With PBEsol+DMFT, we obtain for Ni₈Sn (I4/mmm) (-3% biaxial strain in the (001) plane) a highest long-lived on-site d-electron moment in the paramagnetic (PM) phase of 0.216 μ_B, a largest instantaneous d-shell magnetic moment of 1.016 μ_B and a quasiparticle mass renormalization of 1.937.

Calculations on V2Ir3Al (P4/mmm) with AM05 yield an average DOS within approximately ±0.4 eV of the Fermi level of 0.767 states/eV per atom.

With vdW-DF, we obtain for LiScPtSn (F4̄3m) (remark: doubtful: it includes the strain energy of another functional's geometry) a ΔHf of -0.9 eV/atom.

Calculations on VIr₃ (Pm3̄m) (on the lattice of TiIr3) with r²SCAN yield an avg. NN distance rNN of 2.723 angstrom and a mean V-site bond distance (CN = 12) of 2.723 angstrom.

With LDA+SOC, we obtain for MgTiRuIr (F4̄3m) (remark: doubtful: it includes the strain energy of another functional's geometry) a ΔHf of -0.5 eV/atom.

With HSE, we obtain for Fe3Al (Fm-3m) (+3.6% biaxial strain in the (111) plane, other dimensions held) a lowest Γ-point phonon frequency excluding acoustic modes (imaginary reported as negative) of 172.3 cm⁻¹.

Calculations on TiMo₂Al₂ (P4/mbm) with MACE-MPA-0 (machine-learned potential) yield a second-order elastic constant C44 of 103.4 GPa, a VRH Poisson's ratio of 0.327, an isotropic aggregate VP of 7.187 km/s, a shear sound speed (polycrystalline) of 3.644 km/s and a θD from the mean sound velocity of 488.2 K.

With r²SCAN, we obtain for CdHg4Zn3S8 (R3m) a ΔHf of -0.6 eV/atom.

Calculations on ScRhCu2 (P4/mmm) with GGA-PBEsol yield a ΔHf of -0.5 eV/atom.

With r²SCAN+D3(BJ), we obtain for trigonal Se (P3121) (+1.5% biaxial strain in the (0001) plane) a calculated bandgap of 1.2 eV. Experiment gives unstrained Se (P3121) a band gap of 1.8 eV (298 K).

Calculations on Al₆P₂AsSb₃ (P3m1) with r²SCAN+rVV10 yield a direction-averaged hole mass mh (harmonic mean) of 0.299 mₑ.

Calculations on LaNi₂BiC (Cmcm) with r²SCAN (remark: without LO-TO splitting) yield an ω_max(Γ) of 931 cm⁻¹.

With GGA-PBEsol, we obtain for Cd₄SnS₅ (I4/mmm) a lowest Γ-point phonon frequency excluding acoustic modes (imaginary reported as negative) of 40.26 cm⁻¹.

With GGA-PBEsol, we obtain for SnGe₂Si₆C (Cm) a highest phonon frequency at q = 0 for the cell used in the calculation of 626.5 cm⁻¹ and a ΔE_mix vs. Cm Ge₃Si₆C and Cm Sn₃Si₆C of -31.36 meV per atom.

Calculations on Nb₄GaC₂P (P6̄m2) with SCAN yield a calculated bandgap of 0.0 eV.

Calculations on LaRhTe (F4̄3m) with SCAN yield a calculated bandgap of 0.9 eV.